DFT results

SevenNet-0 (machine-learned potential) run on LaCu2InO4 (space group No. 12), -2% isotropic strain within the (001) plane (remark: without LO-TO splitting) finished: highest Γ-point phonon frequency = 674 cm^-1
PET-MAD-S 1.6 (machine-learned potential) run on HfPtSi (space group Pnma), +2.4% biaxial strain in the (001) plane finished: E(ε) − E(0) = 16.39 meV atom⁻¹, average in-plane stress (tensile positive) = 6.645 GPa